DFT results

gaseous Pt(C8H5F3NO)2 (C8H5F3NO has SMILES [O-]C(=Cc1ccccn1)C(F)(F)F), derived from the crystal (space group P-1, 2 formula units per primitive cell) | rev-vdW-DF2 | lowest harmonic vibrational frequency: 16 cm⁻¹